Computed values

1. ordered Sn<sub>0.25</sub>Si<sub>0.25</sub>Ge<sub>0.5</sub>C [I2<sub>1</sub>2<sub>1</sub>2<sub>1</sub>]: HSE06 formation energy referenced to the P-4m2 phases of SiGeC<sub>2</sub> and SnGeC<sub>2</sub> 6.707 meV per atom